Computed values

| formula | space group | theory | remark | formation energy per atom [eV/atom] |
|---|---|---|---|---|
| ordered ZnSe0.5Te0.5 | P3m1, No. 156 | SevenNet-0 (machine-learned potential) | - | -0.6 |
| ZrWN2 | P-3m1, No. 164 | DFT (PBE) | - | -0.8 |
| Pb2WReO6 | Fm-3m | SCAN | doubtful: it includes the strain energy of another functional's geometry | -1.5 |
| SrCa2F6 | P-3m1, No. 164 | DFT (r2SCAN) | doubtful: it includes the strain energy of another functional's geometry | -4.2 |
| Ca3Ag3PAs2 | P-6 | r2SCAN+D3(BJ)-ATM | - | -0.9 |
| LiCu2SbI6 | P4/m, No. 83 | DFT (PBE) | - | -0.1 |
| ordered GaTe0.5Se0.5 | P-3m1, No. 164 | optB88-vdW | - | -0.4 |
| Ir3Pt | Imm2, No. 44 | PET-MAD-S 1.6 (machine-learned potential) | - | 0.1 |